Simulation summary

bare a-Al₂O₃, surface Al atom (bonded to 3 O, and to S of the adsorbate; 0.2 Å below the adsorbate-free surface's top heavy atom) beside intact adsorbed H2S, coverage 0.90 × 10¹⁴ cm⁻² by HSE06 ΔSCF on r2SCAN+rVV10 geometries (remark: its lab check passed, but had no case like this; one small patch, and a learned potential made the glass; at best metastable, as a reacted form is lower) -> Al 2p3/2 BE shift from the substrate signal -0.53 eV
bare RuAl(110), surface Al atom (bonded to 6 Ru and Al, and to N of the adsorbate; level with the adsorbate-free surface's top heavy atom) beside reacted NF3 (split into N (on Al and Ru) and 3 × F (on Al and Ru)), coverage 1.00 per nm² by PBEsol ΔSCF on r2SCAN+rVV10 geometries (remark: its lab check passed, but had no case like this; other products may be lower) -> Al 2p3/2 BE shift from the substrate signal 0.61 eV
α-cristobalite SiO2(101) with 2.4 OSiMe3 and 2.4 OH per nm², Al atom (bonded to 3 C, and to O of the surface) of intact adsorbed AlEt3, coverage 0.61 per nm² by PBEsol ΔSCF on r2SCAN+rVV10 geometries (remark: not checked against measurements; one of several forms of this termination) -> Al 2p3/2 core-level shift relative to Al bonded to 3 C in gas-phase AlEt3 -2.07 eV
clean AlN(10-10) slab, surface Al atom (bonded to 3 N, and to O of the adsorbate; level with the adsorbate-free surface's top heavy atom; Al-N 1.84 to 1.89 Å, Al-adsorbate O 1.83 Å) beside reacted acetic acid (split into C2H3O2 (on Al) and H (on N)), coverage 1.08 × 10¹⁴ cm⁻² by PBEsol ΔSCF on r2SCAN+rVV10 geometries (remark: its lab check passed, but had no case like this; other products may be lower) -> Al 2p3/2 BE shift from the substrate signal 1.02 eV
bare NiAl(110), surface Al atom (bonded to 6 Ni and 2 Al, and to N of the adsorbate; 0.3 Å above the adsorbate-free surface's top heavy atom) beside intact adsorbed NMe3, coverage 1.08 per nm² by RPBE ΔSCF on r2SCAN+rVV10 geometries (remark: its lab check passed, but had no case like this) -> Al 2p3/2 BE shift from the substrate signal 0.30 eV
clean MgO(100) slab, Al atom (bonded to 3 Cl, and to O of the surface) of intact adsorbed AlCl3, coverage 0.71 × 10¹⁴ cm⁻² by r2SCAN ΔSCF on r2SCAN+rVV10 geometries (remark: not checked against measurements) -> aluminum 2p3/2 core-electron binding energy shift (ΔCEBE) from Al bonded to 3 Cl in gaseous AlCl₃ -3.32 eV, initial-state contribution to the aluminum 2p3/2 chemical shift from aluminum with 3 bonded chlorine neighbours in AlCl₃ vapour -2.26 eV, Al 2p3/2 core-level shift minus its initial-state part, relative to Al bonded to 3 Cl in gas-phase AlCl₃ -1.06 eV
bare β-Si3N4(0001), Al atom (bonded to 3 Cl, and to N of the surface) of intact adsorbed AlCl3, coverage 0.67 per nm² by PBEsol ΔSCF on r2SCAN+rVV10 geometries (remark: not checked against measurements; the surface is metastable, as it has a lower form; at best metastable, as a reacted form is lower) -> aluminum 2p3/2 core-electron binding energy shift (ΔCEBE) from Al bonded to 3 Cl in gaseous AlCl₃ -1.34 eV